Q: What does transition-state theory with Eckart tunneling on PW6B95-D3(BJ)//ωB97X-D3(BJ) give for the gas-phase ligand-exchange reaction RhCl(CO)2 + AlH(CH3)2 → RhH(CO)2 + Al(CH3)2Cl (remark: not checked against measurements; in ωB97M-V at 300 °C it's limited by collisions, so only an upper bound; overstated, as the saddle lies below the reactants; the pair may be trapped as a complex)?
A: The log10 k_HPL at 100 °C (k in cm³/molecule/s) is -9.5, the log10 k_HPL at 200 °C (k in cm³/molecule/s) is -9.4, the log10 k_HPL at 300 °C (k in cm³/molecule/s) is -9.4 and the log10 k_HPL at 400 °C (k in cm³/molecule/s) is -9.4.

Q: What does transition-state theory with Eckart tunneling on r²SCAN-D4//ωB97X-D3(BJ) give for the gas-phase reaction HfCl4 + Si(OCH3)(OSiH3)3 → Hf(CH3O)Cl3 + SiCl(OSiH3)3 (second reactant: a molecular model of a methoxy group; surface modeled: silica) (remark: not checked against measurements; another of the model's groups binds in the highest saddle, which may lie too low; overstated, as the saddle lies below the reactants)?
A: The log10 k_HPL at 100 °C (k in cm³/molecule/s) is -20.2, the log10 k_HPL at 200 °C (k in cm³/molecule/s) is -19.6, the log10 k_HPL at 300 °C (k in cm³/molecule/s) is -19.1 and the log10 k_HPL at 400 °C (k in cm³/molecule/s) is -18.7.

Q: What does transition-state theory with Eckart tunneling on PW6B95-D3(BJ)//ωB97X-D3(BJ) give for the gas-phase silylation SiCl(CH3)3 + SiH4 → CH3SiCl(CH3)SiH3 + CH4 (remark: not checked against measurements)?
A: The log10 k_HPL at 100 °C (k in cm³/molecule/s) is -54.8, the log10 k_HPL at 200 °C (k in cm³/molecule/s) is -46.2, the log10 k_HPL at 300 °C (k in cm³/molecule/s) is -40.4 and the log10 k_HPL at 400 °C (k in cm³/molecule/s) is -36.3.

Task: estimate the transition-state theory with Eckart tunneling on r²SCAN-D4//ωB97X-D3(BJ) result for AlCl3 + CH3 → AlCl2 + CH3Cl (abstraction, gas phase).
Answer: log10 k_HPL at 100 °C (k in cm³/molecule/s) -28.1, log10 k_HPL at 200 °C (k in cm³/molecule/s) -24.2, log10 k_HPL at 300 °C (k in cm³/molecule/s) -22.0 and log10 k_HPL at 400 °C (k in cm³/molecule/s) -20.5

Task: estimate the transition-state theory with Eckart tunneling on r²SCAN-D4//ωB97X-D3(BJ) result for the gas-phase ligand exchange SiHCl3 + SiH2I2 → SiCl3I + SiH3I (remark: not checked against measurements).
Answer: log10 k_HPL at 100 °C (k in cm³/molecule/s) -40.6, log10 k_HPL at 200 °C (k in cm³/molecule/s) -35.2, log10 k_HPL at 300 °C (k in cm³/molecule/s) -31.6 and log10 k_HPL at 400 °C (k in cm³/molecule/s) -29.0

Q: What does transition-state theory with Eckart tunneling on PBE0-D3(BJ)//ωB97X-D3(BJ) give for the oxidative addition [Rh(Me-amd)(CO)2] + HCl → [RhH(Me-amd)Cl(CO)2] in the gas phase (Me-amd: N,N'-dimethylacetamidinate) (remark: the same calculation in ωB97M-V missed its lab check on rates; may be far slower at low pressure)?
A: The log10 k_HPL at 100 °C (k in cm³/molecule/s) is -22.7, the log10 k_HPL at 200 °C (k in cm³/molecule/s) is -20.8, the log10 k_HPL at 300 °C (k in cm³/molecule/s) is -19.5 and the log10 k_HPL at 400 °C (k in cm³/molecule/s) is -18.6.

Q: What does transition-state theory with Eckart tunneling on ωB97M-V//ωB97X-D3(BJ) give for the gas-phase silylation Ru(C2H5)Cp(CO)2 + Si2H6 → Ru(SiH3)Cp(CO)2 + SiH3CH2CH3 (remark: not checked against measurements; part of the path wasn't followed, so the barrier may be higher)?
A: The log10 k_HPL at 100 °C (k in cm³/molecule/s) is -39.5, the log10 k_HPL at 200 °C (k in cm³/molecule/s) is -34.4, the log10 k_HPL at 300 °C (k in cm³/molecule/s) is -31.1 and the log10 k_HPL at 400 °C (k in cm³/molecule/s) is -28.7.

Q: What does transition-state theory with Eckart tunneling on PBE0-D3(BJ)//ωB97X-D3(BJ) give for the gas-phase ligand exchange TiBr4 + SiH3N(CH3)2 → Ti(N(CH3)2)Br3 + SiH3Br (remark: not checked against measurements)?
A: The log10 k_HPL at 100 °C (k in cm³/molecule/s) is -21.2, the log10 k_HPL at 200 °C (k in cm³/molecule/s) is -20.0, the log10 k_HPL at 300 °C (k in cm³/molecule/s) is -19.2 and the log10 k_HPL at 400 °C (k in cm³/molecule/s) is -18.5.

Task: estimate the transition-state theory with Eckart tunneling on PBE0-D3(BJ)//ωB97X-D3(BJ) result for the gas-phase protolysis NbF5 + HN(CH3)2 → Nb(N(CH3)2)F4 + HF (remark: the same calculation in ωB97M-V missed its lab check on rates; the pair may be trapped as a complex).
Answer: log10 k_HPL at 100 °C (k in cm³/molecule/s) -19.6, log10 k_HPL at 200 °C (k in cm³/molecule/s) -18.3, log10 k_HPL at 300 °C (k in cm³/molecule/s) -17.4 and log10 k_HPL at 400 °C (k in cm³/molecule/s) -16.7

Task: estimate the transition-state theory with Eckart tunneling on PW6B95-D3(BJ)//ωB97X-D3(BJ) (ωB97X-V for some structures) result for the gas-phase abstraction Ni(tmeda)Cl2 + SiH3 → Ni(tmeda)Cl + SiH3Cl (tmeda: tetramethylethylenediamine) (remark: not checked against measurements; in ωB97M-V at 300 °C it's limited by collisions, so only an upper bound; overstated, as the saddle lies below the reactants).
Answer: log10 k_HPL at 100 °C (k in cm³/molecule/s) -9.4, log10 k_HPL at 200 °C (k in cm³/molecule/s) -9.3, log10 k_HPL at 300 °C (k in cm³/molecule/s) -9.3 and log10 k_HPL at 400 °C (k in cm³/molecule/s) -9.2

Task: estimate the transition-state theory with Eckart tunneling on ωB97M-V//ωB97X-D3(BJ) result for the gas-phase reaction Ru(chd)(CO)2 + Si(OH)2(OSiH3)2 → RuH(OSi(OH)(OSiH3)2)(chd)(CO)2 (second reactant: a molecular model of a geminal silanol; surface modeled: silica; chd: 1,3-cyclohexadiene) (remark: not checked against measurements).
Answer: log10 k_HPL at 100 °C (k in cm³/molecule/s) -25.2, log10 k_HPL at 200 °C (k in cm³/molecule/s) -23.6, log10 k_HPL at 300 °C (k in cm³/molecule/s) -22.5 and log10 k_HPL at 400 °C (k in cm³/molecule/s) -21.7

Task: estimate the transition-state theory with Eckart tunneling on PBE0-D3(BJ)//ωB97X-D3(BJ) result for the gas-phase reaction HfI4 + cyclo[OSiH2OSiH2] → Hf(OSiH2OSiH2I)I3 (second reactant: a molecular model of a siloxane ring of two Si; surface modeled: silica) (remark: not checked against measurements; overstated, as the saddle lies below the reactants).
Answer: log10 k_HPL at 100 °C (k in cm³/molecule/s) -9.6, log10 k_HPL at 200 °C (k in cm³/molecule/s) -9.7, log10 k_HPL at 300 °C (k in cm³/molecule/s) -10.2 and log10 k_HPL at 400 °C (k in cm³/molecule/s) -10.7

Q: What does transition-state theory with Eckart tunneling on PW6B95-D3(BJ)//ωB97X-D3(BJ) give for the gas-phase oxidative-addition pathway from CuCl + N2H4 to Cu(NH2)2Cl (remark: the same calculation in ωB97M-V missed its lab check on rates; spin-contaminated; may be far slower at low pressure; the pair may be trapped as a complex)?
A: The log10 k_HPL at 100 °C (k in cm³/molecule/s) is -14.7, the log10 k_HPL at 200 °C (k in cm³/molecule/s) is -14.4, the log10 k_HPL at 300 °C (k in cm³/molecule/s) is -14.2 and the log10 k_HPL at 400 °C (k in cm³/molecule/s) is -14.0.

Q: What does transition-state theory with Eckart tunneling on ωB97M-V//ωB97X-D3(BJ) give for Nb((CH3)3CN)(N(CH3)2)3 + H2O → Nb((CH3)3CNH)(N(CH3)2)3(OH) (addition, gas phase) (remark: not checked against measurements; may be far slower at low pressure)?
A: The log10 k_HPL at 100 °C (k in cm³/molecule/s) is -17.5, the log10 k_HPL at 200 °C (k in cm³/molecule/s) is -16.7, the log10 k_HPL at 300 °C (k in cm³/molecule/s) is -16.1 and the log10 k_HPL at 400 °C (k in cm³/molecule/s) is -15.6.

Task: estimate the transition-state theory with Eckart tunneling on PBE0-D3(BJ)//ωB97X-D3(BJ) result for the gas-phase oxidative addition CuCl + NH3 → CuH(NH2)Cl (remark: the same calculation in ωB97M-V missed its lab check on rates; needs a change of spin, so may be far slower; may be far slower at low pressure; the pair may be trapped as a complex; a path in another spin may be far faster).
Answer: log10 k (k in cm³ molecule⁻¹ s⁻¹, 100 °C, triplet path, high-pressure limit) -45.2, log10 k (k in cm³ molecule⁻¹ s⁻¹, 200 °C, triplet path, high-pressure limit) -38.3, log10 k (k in cm³ molecule⁻¹ s⁻¹, 300 °C, triplet path, high-pressure limit) -33.7 and log10 k (k in cm³ molecule⁻¹ s⁻¹, 400 °C, triplet path, high-pressure limit) -30.4

Task: estimate the transition-state theory with Eckart tunneling on PW6B95-D3(BJ)//ωB97X-D3(BJ) result for the gas-phase ligand-exchange reaction RhCl(PF3)2 + SiH2Cl2 → RhH(PF3)2 + SiHCl3 (remark: not checked against measurements; overstated, as the saddle lies below the reactants).
Answer: log10 k_HPL at 100 °C (k in cm³/molecule/s) -10.1, log10 k_HPL at 200 °C (k in cm³/molecule/s) -10.6, log10 k_HPL at 300 °C (k in cm³/molecule/s) -11.4 and log10 k_HPL at 400 °C (k in cm³/molecule/s) -12.1

Q: What does transition-state theory with Eckart tunneling on ωB97M-V//ωB97X-D3(BJ) give for the gas-phase oxidative-addition pathway from Co(CH2CHCH2)(CO)2 + H2 to CoH2(CH2CHCH2)(CO)2 (remark: this method missed its lab check on rates; may be far slower at low pressure)?
A: The log10 k_HPL at 100 °C (k in cm³/molecule/s) is -16.3, the log10 k_HPL at 200 °C (k in cm³/molecule/s) is -15.4, the log10 k_HPL at 300 °C (k in cm³/molecule/s) is -14.8 and the log10 k_HPL at 400 °C (k in cm³/molecule/s) is -14.4.

Task: estimate the transition-state theory with Eckart tunneling on r²SCAN-D4//ωB97X-D3(BJ) result for the gas-phase reaction HfCpCl3 + SiH(OSiH3)3 → Hf(Si(OSiH3)3)Cl3 + CpH (second reactant: a molecular model of a hydride; surface modeled: silica) (remark: not checked against measurements; another of the model's groups binds in the highest saddle, which may lie too low).
Answer: log10 k_HPL at 100 °C (k in cm³/molecule/s) -50.0, log10 k_HPL at 200 °C (k in cm³/molecule/s) -43.0, log10 k_HPL at 300 °C (k in cm³/molecule/s) -38.3 and log10 k_HPL at 400 °C (k in cm³/molecule/s) -35.1

Task: estimate the transition-state theory with Eckart tunneling on PW6B95-D3(BJ)//ωB97X-D3(BJ) result for the gas-phase reaction Hf(CH3O)3Cp + Si(OH)2(OSiH3)2 → Hf(OSi(OH)(OSiH3)2)(CH3O)2Cp + CH3OH (second reactant: a molecular model of a geminal silanol; surface modeled: silica) (remark: not checked against measurements; overstated, as the saddle lies below the reactants).
Answer: log10 k_HPL at 100 °C (k in cm³/molecule/s) -12.5, log10 k_HPL at 200 °C (k in cm³/molecule/s) -13.8, log10 k_HPL at 300 °C (k in cm³/molecule/s) -14.6 and log10 k_HPL at 400 °C (k in cm³/molecule/s) -15.1

Q: What does transition-state theory with Eckart tunneling on r²SCAN-D4//ωB97X-D3(BJ) give for the gas-phase proton-transfer reaction BBr3 + N2H4 → BBr2NHNH2 + HBr (remark: the same calculation in ωB97M-V missed its lab check on rates; overstated, as the saddle lies below the reactants)?
A: The log10 k_HPL at 100 °C (k in cm³/molecule/s) is -10.2, the log10 k_HPL at 200 °C (k in cm³/molecule/s) is -11.0, the log10 k_HPL at 300 °C (k in cm³/molecule/s) is -11.6 and the log10 k_HPL at 400 °C (k in cm³/molecule/s) is -11.9.

Q: What does transition-state theory with Eckart tunneling on PBE0-D3(BJ)//ωB97X-D3(BJ) give for the gas-phase reaction Ru(dmpd)2 + Si(NH2)4 → Ru(NHSi(NH2)3)(dmpd) + Hdmpd (second reactant: a molecular model of an amino group; surface modeled: silicon nitride; Hdmpd: 2,4-dimethyl-1,3-pentadiene, dmpd: 2,4-dimethylpentadienyl) (remark: not checked against measurements)?
A: The log10 k_HPL at 100 °C (k in cm³/molecule/s) is -25.4, the log10 k_HPL at 200 °C (k in cm³/molecule/s) is -23.3, the log10 k_HPL at 300 °C (k in cm³/molecule/s) is -22.0 and the log10 k_HPL at 400 °C (k in cm³/molecule/s) is -21.1.

Task: estimate the transition-state theory with Eckart tunneling on ωB97M-V//ωB97X-D3(BJ) result for the gas-phase abstraction Rh(cod)Cp + OH → Rh(cyclo[CH2CH2CHCHCH2CHCHCH])Cp + H2O (cod: 1,5-cyclooctadiene) (remark: not checked against measurements).
Answer: log10 k_HPL at 100 °C (k in cm³/molecule/s) -13.7, log10 k_HPL at 200 °C (k in cm³/molecule/s) -13.6, log10 k_HPL at 300 °C (k in cm³/molecule/s) -13.4 and log10 k_HPL at 400 °C (k in cm³/molecule/s) -13.3

Q: What does transition-state theory with Eckart tunneling on PBE0-D3(BJ)//ωB97X-D3(BJ) give for the gas-phase protolysis Rh(CH2CHCH2)(CO)2 + HCl → RhCl(CO)2 + CH3CHCH2 (remark: the same calculation in ωB97M-V missed its lab check on rates; a lower saddle may exist)?
A: The log10 k_HPL at 100 °C (k in cm³/molecule/s) is -21.4, the log10 k_HPL at 200 °C (k in cm³/molecule/s) is -19.8, the log10 k_HPL at 300 °C (k in cm³/molecule/s) is -18.6 and the log10 k_HPL at 400 °C (k in cm³/molecule/s) is -17.8.

Q: What does transition-state theory with Eckart tunneling on ωB97M-V//ωB97X-D3(BJ) give for the gas-phase abstraction Ir(acac)(cod) + OH → Ir(cyclo[CH2CH2CHCHCH2CHCHCH])(acac) + H2O (acac: acetylacetonate, cod: 1,5-cyclooctadiene) (remark: not checked against measurements; overstated, as the saddle lies below the reactants)?
A: The log10 k_HPL at 100 °C (k in cm³/molecule/s) is -11.2, the log10 k_HPL at 200 °C (k in cm³/molecule/s) is -11.6, the log10 k_HPL at 300 °C (k in cm³/molecule/s) is -11.8 and the log10 k_HPL at 400 °C (k in cm³/molecule/s) is -11.9.